orthorhombic B6 Ta5 (Cmmm), isolated Cu solute atom / r2SCAN / Cu solution energy E_sol: 1.47 eV / solution energy of Cu at the solubility limit: 1.47 eV / V(cell with one Cu solute) − V(pristine cell): 7.5 Å^3 / heat of solution at saturation minus that from the element: 0.00 eV
tetragonal N4 Zn1 Zr8 (I4/m), isolated Cu solute atom / r2SCAN / Cu solution energy E_sol: 0.11 eV / solution energy of Cu at the solubility limit: 0.51 eV / V(cell with one Cu solute) − V(pristine cell): -2.7 Å^3 / heat of solution at saturation minus that from the element: 0.41 eV
TaV2C2 (R-3m), dilute Cu solute / r2SCAN / Cu solution energy E_sol: 1.68 eV / solution energy of Cu at the solubility limit: 1.68 eV / V(cell with one Cu solute) − V(pristine cell): 7.0 Å^3 / heat of solution at saturation minus that from the element: 0.00 eV
Zr3InN (Cmcm), dilute Cu solute / r2SCAN / Cu solution energy E_sol: -0.06 eV / solution energy of Cu at the solubility limit: 0.52 eV / V(cell with one Cu solute) − V(pristine cell): -7.8 Å^3 / heat of solution at saturation minus that from the element: 0.58 eV
rhombohedral Mo5 Ta2 (R3̄m), isolated Cu solute atom / r2SCAN / Cu solution energy E_sol: 1.69 eV / solution energy of Cu at the solubility limit: 1.69 eV / V(cell with one Cu solute) − V(pristine cell): -2.6 Å^3 / heat of solution at saturation minus that from the element: 0.00 eV
monoclinic Rh1 Ru5 (Cm), isolated Cu solute atom / r2SCAN / Cu solution energy E_sol: 0.71 eV / solution energy of Cu at the solubility limit: 0.71 eV / V(cell with one Cu solute) − V(pristine cell): -1.1 Å^3 / heat of solution at saturation minus that from the element: 0.00 eV
monoclinic B4 Co3 Fe1 (Pm), isolated Cu solute atom / r2SCAN / Cu solution energy E_sol: 0.33 eV / solution energy of Cu at the solubility limit: 0.33 eV / V(cell with one Cu solute) − V(pristine cell): 0.5 Å^3 / heat of solution at saturation minus that from the element: 0.00 eV
α-Ta₅Si₃, isolated Cu solute atom / r2SCAN / Cu solution energy E_sol: 0.64 eV / solution energy of Cu at the solubility limit: 0.81 eV / V(cell with one Cu solute) − V(pristine cell): 0.0 Å^3 / heat of solution at saturation minus that from the element: 0.17 eV
cubic Mg1 Pt7 (Fm3̄m), isolated Cu solute atom / r2SCAN / Cu solution energy E_sol: -0.77 eV / solution energy of Cu at the solubility limit: -0.11 eV / V(cell with one Cu solute) − V(pristine cell): -2.9 Å^3 / heat of solution at saturation minus that from the element: 0.66 eV
TiTa2C3 (Immm), dilute Cu solute / PBEsol / Cu solution energy E_sol: 2.36 eV / solution energy of Cu at the solubility limit: 2.36 eV / V(cell with one Cu solute) − V(pristine cell): 8.3 Å^3 / heat of solution at saturation minus that from the element: 0.00 eV
monoclinic C3 N4 Zr8 (C2/m), isolated Cu solute atom / r2SCAN / Cu solution energy E_sol: 1.64 eV / solution energy of Cu at the solubility limit: 1.96 eV / V(cell with one Cu solute) − V(pristine cell): 9.4 Å^3 / heat of solution at saturation minus that from the element: 0.31 eV
tetragonal B2 Nb3 (P4/mbm), isolated Cu solute atom / r2SCAN / Cu solution energy E_sol: 0.99 eV / solution energy of Cu at the solubility limit: 1.02 eV / V(cell with one Cu solute) − V(pristine cell): 7.7 Å^3 / heat of solution at saturation minus that from the element: 0.03 eV
Ti3NbN4 (Pm-3m), dilute Cu solute / r2SCAN / Cu solution energy E_sol: 1.20 eV / solution energy of Cu at the solubility limit: 1.20 eV / V(cell with one Cu solute) − V(pristine cell): -1.9 Å^3 / heat of solution at saturation minus that from the element: 0.00 eV
cubic Al1 C4 Ti3 (Pm3̄m), isolated Cu solute atom / r2SCAN / Cu solution energy E_sol: 1.15 eV / solution energy of Cu at the solubility limit: 1.31 eV / V(cell with one Cu solute) − V(pristine cell): 9.4 Å^3 / heat of solution at saturation minus that from the element: 0.16 eV
Hf3VMn8 (P3m1), dilute Cu solute / r2SCAN / Cu solution energy E_sol: 0.09 eV / solution energy of Cu at the solubility limit: 0.37 eV / V(cell with one Cu solute) − V(pristine cell): -0.3 Å^3 / heat of solution at saturation minus that from the element: 0.28 eV
ε-Co (P4₁32), isolated Cu solute atom / r2SCAN / Cu solution energy E_sol: 0.38 eV / solution energy of Cu at the solubility limit: 0.38 eV / V(cell with one Cu solute) − V(pristine cell): 1.4 Å^3 / heat of solution at saturation minus that from the element: 0.00 eV